Calculated properties

crystal, symmetry, case, functional, result, experiment
LiZrCu2Au2, Imm2, -, MS0, average volume per atom 15.7 Å³ per atom, -
trigonal IrSn, "P-3m1, no. 164", "Si_Sn, 1/18 substitution", r2SCAN+rVV10, electronic DOS in a window of about ±0.4 eV centered on the Fermi energy 0.352 states/eV per atom, -
Hf2ZrIrN, Cmcm, -, r2SCAN meta-GGA, average volume per atom 16.5 Å³ per atom, -
lithium niobate-type magnesium titanate, -, -, r2SCAN meta-GGA, absorption edge at α = 10 μm⁻¹ 4.010 eV; power reflection coefficient at 589 nm 15.76 %; refractive index at 589 nm 2.317; extinction coefficient at 589 nm 0.000; refractive index at 193 nm 2.024; extinction coefficient at 193 nm 0.699, "MgTiO3 (geikielite (hexagonal), R-3): refractive index = 2.19 (mean index)"
tetragonal Pt3Al, "P4/mbm, no. 127", "Mn_Al, 1/8 substitution", HSE06 hybrid DFT, electronic DOS in a window of about ±0.4 eV centered on the Fermi energy 0.442 states/eV per atom; spin polarisation near the Fermi level 0.96 %; net μ_spin per cell 5.171 μB; largest on-site spin moment 4.368 μB, -
CaAl4, I4/mmm, "(100) surface, 4.3 Å film", r2SCAN meta-GGA, mean distance to the closest neighbouring atom 2.780 angstrom; film thickness measured between the outermost atomic centers 2.509 angstrom; minimum nearest-neighbour distance 2.640 angstrom, -
trigonal RhCo2Ni, "P3m1, no. 156", "(11-20) facet, 3.8 Å thick film", SevenNet-0 (machine-learned potential), surface energy 2.22 J/m², -
Pt3Bi4Te2, P31m, "(10-10) surface, 18.3 Å film", DFT (PBEsol), work function Φ 4.65 eV, -